First-principles data

Calculations on the recoil ejection of Al(NH2) from the surface of AlN(0001) with 3/4 ML NH₂ and 1/4 ML NH₃ on the Al top layer (centre-of-mass kick of 13.92 eV on Al(NH₂) along the outward normal, anchored by 3 Al-N bonds, Al 2.42 Å under the highest atom, 1.00 nm² cell, 0 K, one trajectory, fragment defined as the kicked atoms plus attached ligands, excluding any that came off) with r²SCAN molecular dynamics (remark: may be off, as the trajectory didn't conserve energy well) yield a perpendicular kinetic energy of the ejecting fragment, t = 6.83 fs of 12.35 eV, a perpendicular kinetic energy of the ejecting fragment, t = 13.69 fs of 9.27 eV, a perpendicular kinetic energy of the ejecting fragment, t = 22.43 fs of 5.78 eV, a perpendicular kinetic energy of the ejecting fragment, t = 34.38 fs of 2.78 eV, a perpendicular kinetic energy of the ejecting fragment, t = 50.88 fs of 1.51 eV and a perpendicular kinetic energy of the ejecting fragment, t = 73.38 fs of 0.86 eV. With r²SCAN molecular dynamics, we obtain for the recoil ejection of HfCl from the surface of (-111) facet of monoclinic HfO₂, bare before replacement of O by 2 Cl at 0.8 nm⁻² (one trajectory at a recoil energy of 19.76 eV, collective outward-normal kick to HfCl including bridging ligands, 6 Hf-O and 1 Cl-Hf surface bonds, Hf 2.45 Å below the highest atom, 1.31 nm² cell, 0 K, departing species defined as the kicked atoms and any ligands hanging on them, excluding any that split off) a perpendicular kinetic energy of the ejecting fragment, t = 115.48 fs of 5.99 eV, a perpendicular kinetic energy of the ejecting fragment, t = 136.21 fs of 4.60 eV, a perpendicular kinetic energy of the ejecting fragment, t = 161.86 fs of 3.48 eV, a perpendicular kinetic energy of the ejecting fragment, t = 194.52 fs of 2.75 eV, a perpendicular kinetic energy of the ejecting fragment, t = 226.91 fs of 2.96 eV and a perpendicular kinetic energy of the ejecting fragment, t = 256.91 fs of 3.14 eV. Calculations on the recoil ejection of MgF4 from the surface of clean MgO(100) after replacing O with 2 F at 8.5 nm⁻² (kick along the outward normal to the group MgF4 as a whole with ligands that it shared with its neighbours, which has 1 Mg-O and 6 F-Mg bonds to the surface and whose Mg is outermost, 1.41 nm² cell at 0 K, one trajectory after a recoil of 11.25 eV, the departing fragment being the kicked atoms with any ligands that hung on them, less any that have broken away) with r²SCAN molecular dynamics yield a perpendicular kinetic energy of the ejecting fragment, t = 12.87 fs of 8.60 eV, a perpendicular kinetic energy of the ejecting fragment, t = 25.16 fs of 5.97 eV, a perpendicular kinetic energy of the ejecting fragment, t = 42.96 fs of 3.36 eV, a perpendicular kinetic energy of the ejecting fragment, t = 65.77 fs of 1.40 eV, a perpendicular kinetic energy of the ejecting fragment, t = 95.77 fs of 1.30 eV and a perpendicular kinetic energy of the ejecting fragment, t = 146.77 fs of 0.64 eV. With r²SCAN molecular dynamics, we obtain for the recoil ejection of MoO4 from the surface of monolayer of MoS2, then modified (S replaced by 2 O: 11.5 per nm²) (kick along the outward normal to the group MoO4 as a whole with ligands that it shared with its neighbours, which has 2 Mo-O and 3 O-Mo bonds to the surface and whose Mo lies 1.85 Å below the highest atom, 1.40 nm² cell at 0 K, one trajectory after a recoil of 24.06 eV, the departing fragment being the kicked atoms with any ligands that hung on them, less any that have broken away) a perpendicular kinetic energy of the ejecting fragment, t = 85.38 fs of 8.26 eV, a perpendicular kinetic energy of the ejecting fragment, t = 101.88 fs of 7.49 eV, a perpendicular kinetic energy of the ejecting fragment, t = 118.45 fs of 5.53 eV, a perpendicular kinetic energy of the ejecting fragment, t = 141.22 fs of 4.04 eV, a perpendicular kinetic energy of the ejecting fragment, t = 164.05 fs of 3.23 eV and a perpendicular kinetic energy of the ejecting fragment, t = 173.51 fs of 3.64 eV.